First-principles data

a rhombohedral lanthanum aluminate(11-20) slab (space group R-3c) was studied in HSE06, as a correction to r2SCAN (remark: about 1.3 eV less on a face of like energy), where its electron affinity χ calculated with HSE06 equals 2.03 eV and its HSE06 ionization potential equals 7.51 eV.
an O10 Si2 Sn1 Sr2 Zr1(1 0 0) slab (space group P2_1/c) was studied in HSE06, as a correction to r2SCAN, where its electron affinity χ calculated with HSE06 equals 1.59 eV and its HSE06 ionization potential equals 7.53 eV.
an O24 Pb8 Ti3 Zr5(0 1 0) slab (space group Pm) was studied in HSE06, as a correction to r2SCAN (remark: from the mean of two faces 0.4 eV apart; a learned potential puts a cut that couldn't be used 0.09 J/m² lower), where its electron affinity χ calculated with HSE06 equals 2.21 eV and its HSE06 ionisation potential (IP) for the lowest-energy facet equals 5.82 eV.
Within HSE06, as a correction to r2SCAN, a Dy1 K3 O6 Sc2(1 3 1) slab (space group C2/m) (remark: 4f levels left out) is found to have an electron affinity χ calculated with HSE06 of -0.48 eV and a HSE06 ionisation potential (IP) for the lowest-energy facet of 4.91 eV.
The (100) surface of Sr2HfSiO6 (space group Fm-3m) was studied in HSE06, as a correction to r2SCAN (remark: from the mean of two faces 2.3 eV apart; about 0.9 eV more on a face of like energy), where its electron affinity χ calculated with HSE06 equals -0.34 eV and its HSE06 ionization potential equals 5.65 eV.